Calculated properties

(010) Sc2Zr2O7 surface (C2/m, no. 12), 8.9 Å slab by r2SCAN => calculated bandgap 4.39 eV
Zr2Ti3Ge4 (P21/c), (010) surface, 10.3 Å film by HISS => calculated bandgap 0.00 eV
(100) ScZrTi2P2 surface (I4mm, no. 107), 3.7 Å slab by HSE06 => calculated bandgap 0.00 eV
(11-20) ordered Sc2CS0.5Se0.5 surface (P-6m2, no. 187), 3.4 Å slab by HISS+SOC => calculated bandgap 2.50 eV